crystal  system  functional  remark  initial-state contribution to the O 1s binding energy shift from the average over O atoms in the defect-free film [eV]  O 1s binding energy shift in the initial-state approximation, relative to the same atom without the defect [eV]
amorphous InGaZnO4 (cooled at 3 K/ps)  O atom (bonded to 1 In and 2 Ga; 2.98 Å from the defect) at an O vacancy holding one H (charge -1; as H on metal; the missing O was bonded to 1 In, 1 Ga and 2 Zn; nearest metals Ga at 1.2 Å, Ga at 1.7 Å, Ga at 2.8 Å, Zn at 3.0 Å and In at 3.3 Å)  r2SCAN  not checked against measurements; a learned potential made the glass; it may ionize in a larger cell; metals trap two of the electrons, and in HSE06 such forms are almost never as stable as charge +1; without the cell's charged background, about 0.2 eV higher per unit of positive charge; with the core hole its sign may differ  0.20  -0.02